Calculated properties

At the r²SCAN molecular dynamics level, the silicon recoil atom in Si₂N₂O (disilicon dinitride oxide) (sinoite structure, c < b < a, PKA bonded to 3 N and 1 O, 200-atom cell, 0 K, recoil along [0.15 0.22 -1], 48° from the nearest bond direction, impact parameter 0.8 Å to the N atom 3.1 Å ahead) (remark: this method missed its lab check in oxides; from the kinematics of one head-on collision with a free atom) shows a minimum incident H ion energy to transfer the threshold displacement energy (any surviving defect) of 441 eV, a minimum incident He ion energy to transfer the threshold displacement energy (any surviving defect) of 135 eV, a minimum incident B ion energy to transfer the threshold displacement energy (any surviving defect) of 73.5 eV, a minimum incident F ion energy to transfer the threshold displacement energy (any surviving defect) of 61.3 eV, a minimum incident Ar ion energy to transfer the threshold displacement energy (any surviving defect) of 60.9 eV and a minimum incident As ion energy to transfer the threshold displacement energy (any surviving defect) of 74.4 eV.
According to HSE06, C_i near the SiO₂/4H-SiC(11-20) interface (2.5 Å into the amorphous SiO2 from interface 2, bonded to 2 O + 1 Si at charge +2, bonded to 2 O + 1 Si at charge -2, Fermi level at the VBM of 4H-SiC, against graphite) (remark: one site in one model; includes a wider rearrangement of the stack; its rebonding leaves an atom further out short of a bond; not checked against measurements) has an E_f (q = -1) of 5.81 eV and an E_f (q = -2) of 8.93 eV.
According to r2SCAN, Ir migration by the vacancy mechanism in RhAl in Pm-3m (on Rh's site, paired with a vacancy of Rh, rich limits set by the pure elements or spontaneous vacancies, ignoring other compounds) (remark: this method missed its lab check; diffusion in real samples may be far faster) has a Q with thermal equilibrium vacancies (Rh-rich limit) of 6.09 eV and a Q with thermal equilibrium vacancies (Al-rich limit) of 4.30 eV.
At the PBE0-D3(BJ)//ωB97X-D3(BJ) level, an intermediate in the gas-phase ligand-exchange reaction Ta(CH₃O)₅ + AlCl₃ → Ta(CH₃O)₄Cl + Al(CH₃O)Cl₂ (singlet state, old and new bonds both present) (remark: not checked against measurements) shows an enthalpy minus the summed enthalpies of the isolated reactants, all at 298 K of -206.5 kJ mol⁻¹.
At the HSE06 level, S on the N site complexed with Zr on the Al site in wurtzite aluminum nitride (charge -1, spin 1/2, about C1 symmetry, nucleus: Al with 4 N at 1.82 to 1.91 Å, 3.12 Å from the atom with the most spin) (remark: the ground state is unsure; the isotropic part lacks core polarization) shows a ²⁷Al principal hyperfine constant Aii (smallest in magnitude) of 6.44 MHz, a principal ²⁷Al hyperfine coupling of second-largest magnitude of 7.11 MHz and a ²⁷Al principal hyperfine constant Aii (largest in magnitude) of 9.86 MHz.
At the r²SCAN+rVV10 level, polar orthorhombic (Pca21) HfO2 with Ba on 6.25% of the cation sites and compensating vacancies on 3.12% of the O sites (clamped to the polar phase's (111) plane at 0% biaxial strain, in its own lowest orientation, one quasi-random Hf30Ba2O62 cell) shows an effective coordination number of barium of 6.7, a mean interatomic distance from Ba to its bonded neighbors of 2.599 Å, an effective coordination number of hafnium of 6.5, a mean interatomic distance from Hf to its bonded neighbors of 2.125 Å, an effective coordination number of oxygen of 3.2 and a mean interatomic distance from O to its bonded neighbors of 2.125 Å.
At the HISS level, Te on the O site in bixbyite indium oxide (total magnetic moment 1 μB for q = +1 and 0 μB for q = 0) (remark: one charge is never the lowest (negative U); such barriers missed their lab check, and real ones can be far lower) shows a classical electron-capture energy barrier from the crossing of the configuration-coordinate curves, initial charge +1 of 0.01 eV and an Eb (Marcus), electron capture, q = +1 of 0.00 eV.
At the RPBE//rev-vdW-DF2 level, the reaction Co(acac)3(g) + 2 SiH3N(CH3)2(g) → CoSi2(s) + 9/5 CH2CCCCH2(g) + 2 CH3NCH2(g) + 6 CO(g) + 109/10 H2(g) (acac: acetylacetonate) (remark: this method missed its lab check, putting depositions too far uphill) shows a ΔEel for the reaction of 15.23 eV, a Gibbs free energy of reaction at 200 °C and 1 bar partial pressure of each gas of 0.62 eV, a Gibbs free energy of reaction at 300 °C and 1 bar partial pressure of each gas of -1.88 eV and a Gibbs free energy of reaction at 400 °C and 1 bar partial pressure of each gas of -4.40 eV.
According to LAK on r²SCAN geometries, Be-doped AlSb (F-43m, 5.4×10²⁰ cm⁻³, 3.12% of Al sites substituted) (periodically arranged neutral impurities, cell dimensions from r2SCAN+rVV10 for the undoped crystal, no spin-orbit interaction) (remark: not checked against measurements) has a conduction band energy at the L point with respect to the CBM in the pristine host of 0.216 eV, a L-valley energy relative to the conduction band edge (doped minus undoped) of -0.006 eV, an energy separation of the Γ valley from the lowest conduction band minimum in the undoped crystal of 0.706 eV and a conduction valley shift (EΓ − Ec)_doped − (EΓ − Ec)_undoped of -0.014 eV.
According to r²SCAN+rVV10, the band of the symmetric C-H stretch of CH3 bonded to O (2 modes per cell) at the reacting site after the step O-Hf(OMe)3* → O-HfH(OMe)2* + H2C=O (earlier: Hf(OMe)4 monomer binds at O-H and loses OMe as MeOH) on OH-terminated α-cristobalite SiO₂(101) with 4.9 single Si-OH groups per nm² (A_cell = 1.6 nm²) (remark: not checked against measurements; the product may have lower forms) has an IR intensity per cell with the field normal to the surface of 17 km/mol.
At the PBEsol ΔSCF on r²SCAN+rVV10 geometries level, an N atom (in C2H6N; bonded to 2 C, and to Ge of the surface) of reacted Ta(NMe2)5 (split into C8H24N4Ta (on Ge) and C2H6N (on Ge)) on bare Ge(100) in the p(2×2) buckled-dimer reconstruction (adsorbed at a surface density of 0.78 × 10¹⁴ per cm²) (remark: not checked against measurements; other products may be lower) shows a N 1s binding energy shift with respect to N bonded to 2 C and Ta in gaseous pentakis(dimethylamido)tantalum, average of 5 such atoms of -0.42 eV.
According to HSE06 on r²SCAN geometries, an O atom (bonded to 2 In and 2 Zn; 2.92 Å from the defect) at an O vacancy holding two H (charge +2; as one H on metal and a hydroxyl; the missing O was bonded to 4 Zn; nearest metals Zn at 1.7 Å, Zn at 2.0 Å, Zn at 2.2 Å, Zn at 2.6 Å and In at 3.1 Å) in a-InZnO (In:Zn = 1:5) (remark: such values missed their lab check; a learned potential made the glass; includes a lasting rearrangement of the glass) has a ¹⁷O quadrupolar coupling constant C_Q of 2.24 MHz.